OH-terminated α-cristobalite SiO2(101) bearing 4.9 single Si–OH groups per square nanometer, surface O atom (bonded to Si, and to Ti of the adsorbate; 0.3 Å below the adsorbate-free surface's top heavy atom) beside the adsorbed product of the step O-SiMe3* + Ti(OiPr)4 → O-Ti(OiPr)3* + SiMe3(OiPr) (earlier: SiMe3(NMe2) binds at O-H and loses NMe2 as HNMe2), coverage 0.61 per nm² / r²SCAN+rVV10 (remark: the product may have lower forms) / d_O-Si 1.61 Å / r(O_surf–Ti_ads) 1.82 Å
clean (001)-oriented C54 TiSi2 surface, O atom (bonded to Si and Ti of the surface) of reacted SO2 (split into 2 × O (on Si and Ti) and S (on Si and Ti)), coverage 0.64 per nm² / r²SCAN+rVV10 (remark: the thin slab distorts; the surface is metastable, as it has a lower form; other products may be lower) / O–Si(surf) bond length 1.69 Å / O–Ti(surf) bond length 1.85 Å / z − z(top heavy atom of the adsorbate-free surface) 1.2 Å